Simulation summary

Cu2SbSn (Cmmm) / PET-OMat-S (machine-learned potential) (remark: doubtful: it relaxed to a cell whose proportions differ from the given one's by over 8%) / lowest optical phonon frequency at Γ (imaginary shown as negative) -58.68 cm-1
BaSr3Sc2O6 (barium strontium scandium oxide) (C2, no. 5) / SevenNet-l3i5 (machine-learned potential) / lowest optical phonon frequency at Γ (imaginary shown as negative) -38.03 cm-1
orthorhombic SiSe2, +3% biaxial strain in the (001) plane / r²SCAN+D3(BJ) / lowest optical phonon frequency at Γ (imaginary shown as negative) 41.76 cm-1
Au2CdGeTe4 (I-42m) / GGA-PBEsol / lowest optical phonon frequency at Γ (imaginary shown as negative) 16.48 cm-1